Computed values

- Ag$_{3}$PS$_{3}$ [C2/c, monoclinic]: r2SCAN calculated E$_{g}$^dir 2.03 eV
- C$_{13}$H$_{10}$F$_{3}$NO$_{2}$ [P$\bar{1}$, triclinic]: r2SCAN+rVV10 calculated E$_{gap}$ 1.78 eV
- PbGa$_{2}$O$_{5}$ [Cmcm, orthorhombic]: r2SCAN electron DOS effective mass 0.23 m_e, effective density of states in the conduction band at 300 K 2.8e+18 cm^-3, CB1–CB2 separation 1.70 eV, hole effective mass m$_{p}$* 1.4 m_e, density of states effective mass of holes 4.9 m_e, 300 K effective density of valence-band states N$_{V}$ 2.8e+20 cm^-3
- Mg2Co3Ga5 [C2/c]: r2SCAN maximum ρλ over the transport axes 35.2 ×10⁻¹⁶ Ω m²